DFT results

When SnGe8C (R3m) is calculated with DFT-PBEsol, the formation energy from the elements is 0.32 eV/atom.

We ran DFT-HSE06 on neutral V_{Hf} (11-fold site) in Hf6GaBi2 (P-62m, No. 189) (27-atom supercell) and found that its average DOS within approximately ±0.4 eV of the Fermi level is 0.385 states/eV per atom.